Simulation summary

bare Mo(110), surface Mo atom (bonded to 10 Mo, and to Cl of the adsorbate; level with the adsorbate-free surface's top heavy atom; one of 2 alike) beside reacted MoO2Cl2 (split into ClMo (on Mo), 2 × O (on Mo) and Cl (on Mo)), coverage 0.89 per nm² | r2SCAN ΔSCF on r2SCAN+rVV10 geometries (remark: its lab check passed, but had no case like this; other products may be lower) | core-level Mo 3d5/2 binding energy (from the Fermi level, calibrated to one measured line) 227.65 eV | core-level Mo 3d5/2 binding-energy shift (relative to the substrate's own line) -0.24 eV | initial-state part of the Mo 3d5/2 shift (relative to the substrate's own line) -0.09 eV | final-state (screening) part of the Mo 3d5/2 shift (relative to the substrate's own line) -0.15 eV
isolated Cu adatom at an W-alloyed A-type step edge on Cu(111) (W in alternate edge sites) | transition-state theory on PBEsol (remark: the same calculation in r2SCAN+rVV10 missed its lab check on barriers; the added element's arrangement is assumed; the prefactor is assumed, and may be tenfold off; only a scale, as the barrier is under 3 kT) | rate per path of descending the step by exchange (250 °C) 1.1e+11 s⁻¹ | rate per path of descending the step by exchange (400 °C) 2.2e+11 s⁻¹